Simulation summary

Cs$_2$KRuOF$_5$ (I4mm, #107)
functional: r²SCAN shifted to the HSE06 gap
onset of direct absorption at 1 per μm: 3.77 eV
theoretical onset above band gap: 0.44 eV
onset of direct absorption at 10 per μm: 5.74 eV
direct absorption at 589 nm: 0.00 per μm
efficiency of an ideal solar cell 0.5 μm thick by direct absorption: 0.3 %

ordered Cs$_{0.625}$Rb$_{0.375}$Cl (R-3m, #166)
functional: r²SCAN+rVV10 shifted to the HSE06 gap
onset of direct absorption at 1 per μm: 6.31 eV
theoretical onset above band gap: 0.12 eV
onset of direct absorption at 10 per μm: 6.86 eV
direct absorption at 589 nm: 0.00 per μm
efficiency of an ideal solar cell 0.5 μm thick by direct absorption: 0.0 %

KCdRhF6 (Imma)
functional: r²SCAN shifted to the HSE06 gap
onset of direct absorption at 1 per μm: 3.65 eV
theoretical onset above band gap: 0.21 eV
onset of direct absorption at 10 per μm: 3.97 eV
direct absorption at 589 nm: 0.00 per μm
efficiency of an ideal solar cell 0.5 μm thick by direct absorption: 0.7 %

SrUO$_2$(SeO$_3$)$_2$ (P-1, #2)
functional: r²SCAN shifted to the HSE06 gap
onset of direct absorption at 1 per μm: 3.88 eV
theoretical onset above band gap: 0.11 eV
onset of direct absorption at 10 per μm: 4.43 eV
direct absorption at 589 nm: 0.00 per μm
efficiency of an ideal solar cell 0.5 μm thick by direct absorption: 0.1 %

C19H13BrOS (P-1)
functional: r²SCAN+rVV10 shifted to the HSE06 gap
onset of direct absorption at 1 per μm: 3.25 eV
theoretical onset above band gap: 0.07 eV
onset of direct absorption at 10 per μm: 3.25 eV
direct absorption at 589 nm: 0.00 per μm
efficiency of an ideal solar cell 0.5 μm thick by direct absorption: 2.5 %

Cs$_2$MoO$_2$S$_2$ (C2/c, #15)
functional: r²SCAN+rVV10 shifted to the HSE06 gap
onset of direct absorption at 1 per μm: 3.26 eV
theoretical onset above band gap: 0.19 eV
onset of direct absorption at 10 per μm: 3.32 eV
direct absorption at 589 nm: 0.00 per μm
efficiency of an ideal solar cell 0.5 μm thick by direct absorption: 2.3 %

Rb2KYF6 (P21/c)
functional: r²SCAN shifted to the HSE06 gap
onset of direct absorption at 1 per μm: 8.78 eV
theoretical onset above band gap: 0.15 eV
onset of direct absorption at 10 per μm: 9.60 eV
direct absorption at 589 nm: 0.00 per μm
efficiency of an ideal solar cell 0.5 μm thick by direct absorption: 0.0 %

C$_{15}$H$_{10}$N$_4$O$_2$ (P-1, #2)
functional: r²SCAN+rVV10 shifted to the HSE06 gap
onset of direct absorption at 1 per μm: 3.86 eV
theoretical onset above band gap: 0.53 eV
onset of direct absorption at 10 per μm: 4.26 eV
direct absorption at 589 nm: 0.00 per μm
efficiency of an ideal solar cell 0.5 μm thick by direct absorption: 0.6 %